Calculations on the recoil ejection of Si(NH2) from the surface of β-Si3N4(10-10) covered with NH2 (4.5 nm⁻²) and NH (4.5 nm⁻²) (individual trajectory after a 18.95 eV surface-normal kick toward the vacuum on Si(NH2) as a whole, linked to the slab by 3 Si–N bonds, its Si located 2.23 Å below the uppermost atom, 1.32 nm² cell at 0 K) with r2SCAN molecular dynamics yield a restoring force on the Si(NH2) group at t = 5.92 fs of 8.06 eV/Å, a restoring force on the Si(NH2) group at t = 11.97 fs of 9.71 eV/Å, a restoring force on the Si(NH2) group at t = 19.59 fs of 8.20 eV/Å, a restoring force on the Si(NH2) group at t = 29.4 fs of 1.63 eV/Å, a restoring force on the Si(NH2) group at t = 40.43 fs of 1.39 eV/Å and a restoring force on the Si(NH2) group at t = 52.43 fs of 1.51 eV/Å.
With CCSD(T)//ωB97X-D3(BJ), we obtain for the gas-phase ion-pair dissociation e⁻ + ReOF2 → ReF2⁺ + O⁻ + e⁻ (remark: not checked against measurements; some of this molecule's thresholds have a large triples correction) a thermodynamic energy threshold E_thr at 0 K of 14.57 eV.